DFT results

AgIn2 in Fm-3m | r2SCAN | softest optical mode frequency at q = 0 (negative if unstable): 103.5 cm-1
Cd3ZnS4 in P-43m | PBE | softest optical mode frequency at q = 0 (negative if unstable): 51.02 cm-1 | birefringence (ne − no): 0.000
TaW3 in Pm-3n | MACE-MPA-0 (machine-learned potential) | softest optical mode frequency at q = 0 (negative if unstable): 75.76 cm-1
CdIn2Se4 in P-42m, -3.6% uniaxial strain along [100], other dimensions held | PBEsol | softest optical mode frequency at q = 0 (negative if unstable): 47.82 cm-1
dhcp Al in P6_3/mmc, pressure: 6 GPa | optB88-vdW | softest optical mode frequency at q = 0 (negative if unstable): 76.56 cm-1
ReO3-type WO3, under biaxial strain of -1% in the (001) plane | AM05 | softest optical mode frequency at q = 0 (negative if unstable): -305.4 cm-1
Zn3SSeTe in P3m1 | Stillinger-Weber (force field) | softest optical mode frequency at q = 0 (negative if unstable): 63.98 cm-1
FeCoB2 in I-4m2 | PET-OMat-S (machine-learned potential) | softest optical mode frequency at q = 0 (negative if unstable): 183.2 cm-1
IrCo3Si4 in R3, +2% uniaxial strain along [0001], other dimensions held | GFN1-xTB (tight binding) | softest optical mode frequency at q = 0 (negative if unstable): 110.6 cm-1
wurtzite InN in P63mc, -2.25% biaxial strain in the (11-20) plane, other dimensions held | PBEsol | softest optical mode frequency at q = 0 (negative if unstable): 78.88 cm-1
In3YAl2N6 in Cm | PET-OMAD-S (machine-learned potential) | softest optical mode frequency at q = 0 (negative if unstable): 83.42 cm-1
Ga2AlNAs2 in Cm | PET-OMat-S (machine-learned potential) | softest optical mode frequency at q = 0 (negative if unstable): 83.42 cm-1
Sc2InYN4 in P4/mmm | SevenNet-0 (machine-learned potential) | softest optical mode frequency at q = 0 (negative if unstable): 105.8 cm-1
NiAs-type NiS, under biaxial strain of -1.2% in the (0001) plane | r2SCAN | softest optical mode frequency at q = 0 (negative if unstable): 106.2 cm-1
GaScN2 in P3m1 | PBEsol | softest optical mode frequency at q = 0 (negative if unstable): 144.7 cm-1 | direction-averaged optical dielectric constant: 6.602 | polarization-averaged long-wavelength refractive index: 2.570 | birefringence (ne − no): -0.038
trigonal Se in P3_221, (0001) in-plane biaxial strain of +1.6%, no out-of-plane cell relaxation | PBEsol+D3 | softest optical mode frequency at q = 0 (negative if unstable): 131.2 cm-1